| Formula | Space group | Method | Result |
|---|---|---|---|
| Bi$_{2}$Ni$_{4}$Sb$_{2}$Ti$_{3}$ | No. 121 | DFT (r2SCAN) | titanium phonon band centre 227 cm-1; nickel phonon band centre 207 cm-1; bismuth phonon band centre 105 cm-1; antimony phonon band centre 150 cm-1 |
| Cd2(SO4)(OH)2 | C2/c | DFT (r2SCAN) | cadmium phonon band centre 121 cm-1; hydrogen phonon band centre 1685 cm-1; sulfur phonon band centre 671 cm-1; oxygen phonon band centre 468 cm-1 |
| AsAuSi | No. 5 | DFT (r2SCAN) | gold phonon band centre 106 cm-1; silicon phonon band centre 333 cm-1; arsenic phonon band centre 194 cm-1 |
| As$_{2}$LaP$_{3}$ | No. 11 | DFT (r2SCAN) | centroid of the phonon DOS 212 cm-1; Debye temperature θ$_{D}$ from the average phonon frequency 406 K; largest gap in the vibrational density of states (VDOS) 49 cm-1; vibrational energy at 0 K 39.3 meV/atom; specific heat at constant volume at 298 K 0.351 J g⁻¹ K⁻¹ |
| LiNaTe | No. 62 | r²SCAN+rVV10 | sodium phonon band centre 137 cm-1; lithium phonon band centre 293 cm-1; tellurium phonon band centre 83 cm-1 |
| CuGdOSe | No. 129 | DFT (r2SCAN) | gadolinium phonon band centre 129 cm-1; copper phonon band centre 91 cm-1; oxygen phonon band centre 421 cm-1; selenium phonon band centre 139 cm-1 |
| Ca3VN3 | Cmcm | DFT (r2SCAN) | calcium phonon band centre 210 cm-1; vanadium phonon band centre 334 cm-1; nitrogen phonon band centre 429 cm-1 |
| Na3MoCl6 | P-31c | r²SCAN+U+rVV10 | sodium phonon band centre 158 cm-1; molybdenum phonon band centre 181 cm-1; chlorine phonon band centre 167 cm-1 |
| Ba3CoRu2O9 | Cmcm | r²SCAN+U | barium phonon band centre 99 cm-1; cobalt phonon band centre 198 cm-1; ruthenium phonon band centre 259 cm-1; oxygen phonon band centre 388 cm-1 |
| RbPb2Br5 | I4/mcm | r²SCAN+rVV10 | rubidium phonon band centre 67 cm-1; lead phonon band centre 57 cm-1; bromine phonon band centre 91 cm-1 |
| MoNa$_{2}$O$_{4}$ | No. 70 | DFT (r2SCAN) | sodium phonon band centre 165 cm-1; molybdenum phonon band centre 288 cm-1; oxygen phonon band centre 418 cm-1 |
| BSn$_{3}$Zr$_{5}$ | No. 193 | DFT (r2SCAN) | zirconium phonon band centre 163 cm-1; tin phonon band centre 134 cm-1; boron phonon band centre 466 cm-1 |